Calculated properties

When a neutral Sr-on-In antisite defect (Sr_In) (5-fold site) in Ga4In7Sr3 (space group #2) (relative to the pure elements, supercell of 28 atoms) is calculated with MACE-MPA-0 (machine-learned potential), the ΔEf is 0.23 eV.
When ZnNi2Mn (100) (space group #139) (5.6 Å thick) is calculated with HSE12s, the computed Eg is 0.00 eV.
When the neutral Ag self-interstitial (Ag_i) in In4Ag9 (space group #215) (supercell size: 52 atoms, chemical potential limit: Ag-rich) is calculated with HSE06 (remark: doubtful: it includes the strain energy of another functional's geometry), the ΔEf is 1.54 eV.
When CeRuSi3 (space group I4mm) is calculated with PET-OMat-S (machine-learned potential), the average volume per atom is 17.5 Å³ per atom.
We ran HSE06 on Sc substituting for Pt in PtCu3 (space group Pm-3m) (1 in 8) and found that its substitution energy E_sub is 0.11 eV.
When Fe incorporated on the Ir sublattice (Fe_Ir) in L10 IrV (substituted fraction x = 1/16) is calculated with PBEsol, the substitution energy E_sub is 1.01 eV.
We ran vdW-DF-C09 on a neutral vacancy on the Zr sublattice (V_Zr) in a sheet of ZrHfSSe3 (48-atom supercell) and found that its CBM depth below vacuum is 5.12 eV.
When a neutral Hf-on-In antisite defect (Hf_In) in InPd2Hf (space group #123) (relative to the pure elements, supercell of 32 atoms) is calculated with r2SCAN+rVV10, the ΔEf is 0.16 eV.
When the (100) surface of Mn4GaAl5 (space group C2/m) (11.8 Å film) is calculated with BLYP, the vacuum work function is 4.11 eV.
When Sn2MnY6 (10-10) (space group #189) (14.0 Å thick) is calculated with HISS, the vacuum work function is 3.13 eV.
When Tl incorporated on the In sublattice (Tl_In) (next to 10 In and 2 Y) in In7Y (space group #225) (substituted fraction x = 1/28) is calculated with HSE12s, the density of states within about 0.4 eV of the Fermi energy is 0.434 states/eV per atom.
When Ta2Ge (101) (space group #140) (10.0 Å thick) is calculated with vdW-DF3-opt2 (remark: doubtful: it includes the strain energy of another functional's geometry), the surface energy σ is 2.30 J/m2.